* gaseous YOBr, name: bromooxoyttrium: binary-encounter-Bethe (BEB) theory on Hartree-Fock orbitals with an ωB97M-V threshold (remark: not checked against measurements; Hartree-Fock's electronic state may differ from DFT's) total ionisation cross section σ_ion for 70 eV electrons 10.5 Å², total ionisation cross section σ_ion for 100 eV electrons 10.1 Å², total ionisation cross section σ_ion for 200 eV electrons 7.92 Å², total ionisation cross section σ_ion for 500 eV electrons 4.61 Å², total ionisation cross section σ_ion for 1000 eV electrons 2.78 Å²
* polar orthorhombic (Pca21) Hf0.5Zr0.5O2 with Fe on 6.25% of the cation sites and compensating vacancies on 1.56% of the O sites, stress-free, one quasi-random Hf15Zr15Fe2O63 cell, single domain, axis 1 the long one and 3 along the polarization as counted from fluorite: r²SCAN (remark: not checked against measurements) stiffness coefficient C11 310 GPa, stiffness coefficient C22 375 GPa, stiffness coefficient C33 379 GPa, stiffness coefficient C23 119 GPa, stiffness coefficient C13 85 GPa, stiffness coefficient C12 113 GPa
* chlorine–potassium neutral-atom pair in isolation, sign convention: + for a positive K end, state: lowest found: scalar-relativistic r2SCAN dipole at 1.6 Å internuclear separation 3.00 D, dipole at 1.8 Å internuclear separation 5.00 D, dipole at 2 Å internuclear separation 6.41 D, dipole at 2.2 Å internuclear separation 7.59 D
* amorphous indium gallium zinc oxide with an atomic ratio of In:Ga:Zn = 3:1:2, O atom (neighbours Ga at 1.86 Å (which has 4 O), Ga at 1.88 Å (4 O), Ga at 1.89 Å (3 O); 3.09 Å from the defect) at an O vacancy holding one H (charge 0; as H on metal; the missing O was bonded to 3 In and 1 Ga; nearest metals Zn at 1.7 Å, Ga at 1.8 Å, In at 2.5 Å, Zn at 2.9 Å and Zn at 3.5 Å): LAK on r2SCAN geometries (remark: a learned potential made the glass; this form is never the stable one in HSE06) l = 0 component of the spin population in the atom's PAW augmentation sphere 0.007 electrons, p component of the local spin magnetization in the PAW sphere 0.047 electrons
* amorphous SiO2 with 2.1 OSiMe3 and 2.1 OH per nm², etch step (*O)3Si(OH) + HF(g) → (*O)3SiF + H2O(g) (HF replacing OH), at the Si that starts bonded to O at 1.60, O at 1.61, O at 1.62 and O at 1.65 Å, whose 1.62 Å bond breaks, 1.45 nm² cell: r2SCAN+rVV10 (remark: one patch of a glass that a learned potential made; one site of one small amorphous model) shift in the out-of-plane dipole per cell relative to the pre-step surface (positive toward vacuum, after reaction and loss of any volatile product) 0.14 e Å
* Ge(100)-(2×1), with one OH and one H on each dimer, and every OH on the same side of the row, band of the bend of OH bonded to Ge (2 modes per cell) at the reacting site before the step O-H* + Hf(NMe2)4 → O-Hf(NMe2)3* + HNMe2, 1.3 nm² cell: r2SCAN+rVV10 min. harmonic freq. in the band 936 cm-1, highest harmonic frequency in the band 955 cm-1
* the aqueous cleavage of the Hf-O bond of Hf(OH)3-OHf(OH)3 (a cluster model of HfO2) by HO2⁻ (keeping its O-O bond), 3 further explicit waters, etchant at 1 mol/L, a path on which the metal first binds the new group: ωB97M-V/SMD//B3LYP-D4 (remark: this method missed its lab check; the metal has fewer neighbors than in many solids, so may react far more easily than its film; the metal may hold too few waters; ωB97M-V's barriers on metals are below measured ones; forms with a further bridge, which can be much lower, were left out) free energy of activation ΔG_act (25 °C, max. rise from reactants or any prior minimum) 60.2 kJ mol⁻¹, common logarithm of the transition-state theory (TST) rate per bond per second in 1 molar etchant at 25 °C 2.3
* fluorinated ZnO(10-10) in the wurtzite structure, 11.9×10¹⁴ F/cm², reaction Zn* + F* + SiCl4(g) → ZnCl* + SiFCl3(g) at a top Zn atom (originally bonded to 4 F and 1 O), 1.34 nm² surface cell: rev-vdW-DF2//r2SCAN+rVV10 (remark: not checked against measurements; the surface is metastable, as it has a lower form) ΔE_uptake of the ligand -1.03 eV
* interstitial H near the interface of amorphous ZrO2 on amorphous Al2O3, 2.7 Å into the amorphous Al2O3 from interface 1, bonded to 1 O at charge +1, bonded to 1 Al at charge -1: HISS (remark: one site in one model; the same calculation in HSE06 missed its lab check) Hubbard U of the defect level, U_eff, with q = 0 as the middle charge state -3.62 eV
* polar o-Hf0.5Zr0.5O2 with 6.25% of the cations replaced by Sn, single-domain (111) epitaxial film at 0% in-plane biaxial strain, single Hf15Zr15Sn2O64 SQS, 1 ∥ long axis, 3 ∥ polarization defined relative to the fluorite phase: r²SCAN (remark: not checked against measurements) stiffness coefficient C11 314 GPa, stiffness coefficient C22 391 GPa, stiffness coefficient C33 381 GPa, stiffness coefficient C23 120 GPa, stiffness coefficient C13 78 GPa, stiffness coefficient C12 119 GPa
* Sc-doped polar orthorhombic ZrO2 (Pca2₁) with Sc on 18.8% of cation sites and charge-compensating vacancies on 4.69% of O sites, no applied stress, one SQS realization with cell contents Zr26Sc6O61: HSE06 on r2SCAN+rVV10 geometries (remark: not checked against measurements; a more distorted form of the stress-free polar phase is lower) computed band gap (counting any defect levels) 4.98 eV
* post-reaction complex for the gas-phase ligand metathesis WCl6 + AlI3 → WCl5I + AlClI2, multiplicity = 1: ωB97M-V//ωB97X-D3(BJ) (remark: not checked against measurements) ΔH_298 with respect to the isolated reactants -50.4 kJ mol⁻¹